Calculated properties

Within ωB97M(2)//PBE0-D3(BJ), the gas-phase reaction ZrCl3(OEt) → ZrCl2(OEt) + Cl (remark: not checked against measurements) is found to have a bond dissociation enthalpy at 298 K of 484.1 kJ/mol. Within PBE0-D3(BJ), the gas-phase reaction MnCp(vtms)(CO)2 → MnCp(vtms)(CO) + CO (vtms: vinyltrimethylsilane) (remark: this method missed its lab check; the functionals disagree widely) is found to have a bond dissociation enthalpy at 298 K of 132.6 kJ/mol and a reaction entropy at a temperature of 298 K and a pressure of 1 bar of 173 J/(mol K).